bare amorphous InGaZnO4, surface Zn atom (bonded to 3 O, and to As of the adsorbate; 1.6 Å below the adsorbate-free surface's top heavy atom) beside intact adsorbed AsH3, coverage 0.86 per nm² | PBEsol ΔSCF on r²SCAN+rVV10 geometries (remark: its lab check passed, but had no case like this; one small patch, and a learned potential made the glass) | binding energy offset of the zinc 2p3/2 photoemission peak from the substrate's own peak: 0.56 eV
hydroxyl-terminated wurtzite ZnO(0001) with bridging OH at a surface density of 5.6 nm⁻², surface Zn atom (bonded to 3 O, and to O of the adsorbate; 1.3 Å below the adsorbate-free surface's top heavy atom; Zn-O 1.96 to 2.00 Å, Zn-adsorbate O 1.93 Å) beside intact adsorbed acetic acid, surface coverage 0.92 nm⁻² | HSE06 ΔSCF on r²SCAN+rVV10 geometries (remark: the slab has an unscreened polarization field; the slab's own field lowers the top's lines by roughly 0.2 eV against the substrate's; at best metastable, as a reacted form is lower; a bond of the surface opens) | binding energy offset of the zinc 2p3/2 photoemission peak from the substrate's own peak: -0.16 eV